DFT results

Rb5AgO2Te (P4/mmm), neutral Te on the Ag site (TeAg), supercell of 36 atoms / DD-PBE0 (remark: doubtful) / calculated max. energy gap near EF: 2.254 eV